Calculated properties

DFT (PBEsol) predicts that the band of the symmetric C-H stretch of CH3 bonded to Si (one mode per cell) at the reacting site after the step SiMe3* → SiMe2* + Me* (earlier: SiMe3(NMe2) dissociates at its bond to NMe2) on pristine Ru(0001) (A<sub>cell</sub> = 1.0 nm²) (remark: not checked against measurements; the product may have lower forms) has an IR intensity per cell with the field normal to the surface of 5.7 km/mol. HISS gives Zn on Al's site next to interstitial H in wurtzite AlN in P63mc (net spin 1 μB at charge -1 and 0 μB at charge -2) (remark: one charge is never the lowest (negative U); the pair isn't bound at some charges; such values missed their lab check) a reorganization energy in charge state -1, from the optimized geometry of charge state -2 of 1.40 eV, a Huang-Rhys parameter for charge state -1, from the relaxed geometry of charge state -2 of 20, an effective phonon energy at charge -1, -1/-2 configuration coordinate of 65 meV, a reorganization energy in charge state -2, from the optimized geometry of charge state -1 of 1.72 eV, a Huang-Rhys parameter for charge state -2, from the relaxed geometry of charge state -1 of 22 and an effective phonon energy at charge -2, -1/-2 configuration coordinate of 75 meV. transition-state theory on rev-vdW-DF2//r²SCAN+rVV10 gives the etch step *WOF + *F → WOF2(g) (the W is an adatom, and takes F from the terrace) on W(110) with 0.9 F per nm² on its terrace (1.13 nm² cell) (remark: not checked against measurements; a higher saddle may lie on the way; the products lie above the transition state) a log10 of the rate coefficient for barrier crossing in s⁻¹ at 25 °C of 4.4, a log10 of the rate coefficient for barrier crossing in s⁻¹ at 250 °C of 8.0 and a log10 of the rate coefficient for barrier crossing in s⁻¹ at 600 °C of 9.9. HSE06 (partly with r²SCAN force constants) + T-matrix and Boltzmann transport predicts that a hafnium dopant on an indium site (Hf<sub>In</sub>) in wurtzite indium(III) nitride in P6<sub>3</sub>mc (charge state +1, free-carrier scattering neglected, defect concentration 1 × 10²⁰ cm⁻³) (remark: the same calculation in r2SCAN missed its lab check on dopants that give free carriers; the defect's scattering is probably a little low) has a κ<sub>L</sub> (⊥ c, 300 K) of 102 W m-1 K-1 and a lattice thermal conductivity along the c axis at room temperature of 106 W m-1 K-1. HSE06 hybrid DFT predicts that a missing aluminum atom near the interface of Al<sub>0.5</sub>Ga<sub>0.5</sub>N coherently grown on GaN(0001) (Ga-polar (0001) GaN/Al<sub>0.5</sub>Ga<sub>0.5</sub>N interface 1, 1.6 Å into the Al<sub>0.5</sub>Ga<sub>0.5</sub>N, site with 4 N bonds) (remark: one site in one model) has a spin-only total magnetic moment of the supercell, charge state -1 of 2 μ_B, a minimum N–N distance across the vacancy (q = -1) of 3.46 Å and a largest atomic Hirshfeld spin population, on N, charge state -1 of 0.74 μ_B. r²SCAN ΔSCF on r²SCAN+rVV10 geometries predicts that a surface O atom (bonded to H and Si, and to Al of the adsorbate; level with the adsorbate-free surface's top heavy atom) beside intact adsorbed AlCl3 on (OH + H)/Si<sub>0.5</sub>Ge<sub>0.5</sub>(100) (Si–OH and Ge–H on each dimer, alternate sides of the row) (areal coverage of 0.82 per square nanometer) (remark: its lab check passed, but had no case like this; one random arrangement of the alloy) has an O 1s binding energy (referenced to the vacuum level of the adsorbate-free surface, calibrated to one measured line) of 538.29 eV. B2GP-PLYP-D3(BJ)//ωB97X-D3(BJ) gives the gas-phase ion-pair formation e⁻ + AlMe(NMe2)2 → AlMe(NMe2)⁻ + NMe2⁺ (rearranged) + e⁻ (remark: not checked against measurements) a 0 K thermochemical threshold energy of 8.74 eV. PBEsol on r²SCAN geometries predicts that vacancy-mediated scandium diffusion in molybdenum monophosphide in P-6m2 (substitutional on the Mo site, paired with V_Mo) (remark: not checked against measurements; a structure wasn't relaxed in its final electronic state) has a vacancy–solute binding energy, positive for attraction of 0.07 eV. r2SCAN meta-GGA predicts that fluorine interstitial migration in TiTaN<sub>2</sub> in I4<sub>1</sub>/amd (at the highest saddle for diffusion within the (001) plane, F next to 1 Ti and 1 Ta and 2 N, host N displaced off the lattice sites) (remark: the real crystal is probably full of vacancies, unlike this ideal one) has a shortest F-Ti interatomic distance of 1.86 Å, a shortest F-Ta interatomic distance of 1.98 Å, a shortest F-N interatomic distance of 2.01 Å, a F–vacancy distance (vacancy on the nearest ideal N site) of 1.25 Å and a F hop length of 2.16 Å. r2SCAN meta-GGA predicts that the hydrogen-magnesium pair (H<sub>i</sub>–Mg<sub>Ti</sub>) in rutile titania in P4<sub>2</sub>/mnm (charge state -1) has a Q_O (Bader, single atom at r = 1.1 Å from the defect centre) of -1.35 e, a Q_O (Bader, single atom at r = 1.8 Å from the defect centre) of -1.18 e, a Q_O (Bader, single atom at r = 2.2 Å from the defect centre) of -1.19 e, a Q_Ti (Bader, single atom at r = 2.5 Å from the defect centre) of 2.32 e, a Q_O (Bader, single atom at r = 2.5 Å from the defect centre) of -1.18 e and a Q_O (Bader, single atom at r = 2.7 Å from the defect centre) of -1.18 e. r²SCAN-D4/SMD//B3LYP-D4 gives the aqueous oxidation of the Si-Si bond of Si(SiH3)2F-SiH3 (a cluster model of silicon) by peracetic acid with HF (3 further explicit waters, etchant at 1 mol/L, its parts already together, multistep oxidation) (remark: this method missed its lab check; in ωB97M-V/SMD it lies below a neighboring minimum, so is no barrier from that side) a first transition-state free energy with respect to infinitely separated reactants (silicon–oxygen bond formation and hydrogen transfer, 25 °C) of 34.2 kJ mol⁻¹. PBEsol ΔSCF on r²SCAN+rVV10 geometries predicts that a surface O atom (bonded to Al, and to Ta of the adsorbate; accepting an H bond from O; 0.3 Å below the adsorbate-free surface's top heavy atom) beside reacted Ta(NtBu)(NEt2)3 (turned into C16H41N4Ta (with H2 from the slab, on O)) on amorphous Al2O3 with 7.2 OH per nm² (coverage 0.45 per nm²) (remark: its lab check passed, but had no case like this; one small patch, and a learned potential made the glass; the surface is metastable, as it has a lower form; other products may be lower) has an O 1s binding energy (referenced to the vacuum level of the adsorbate-free surface, calibrated to one measured line) of 534.99 eV and an E<sub>B</sub>(O 1s) − E<sub>B</sub>(substrate O 1s) of -1.06 eV.